Calculated properties

Crystal; Space group; Case; Theory; Lowest zone-center optical phonon frequency (negative if imaginary) [cm-1]
HfMoSn2S8; C2/m; at 2 GPa; r²SCAN; -57.76